Q: What does r²SCAN with HSE06 band edges give for an O vacancy defect in BeSeO₃·H₂O [P2₁2₁2₁, #19] (position 4a, x/a = 0.23, y/b = 0.42, z/c = 0.14) (remark: further charges may be stable)?
A: The emission FWHM at 300 K for electron capture in charge state +2 is 0.83 eV.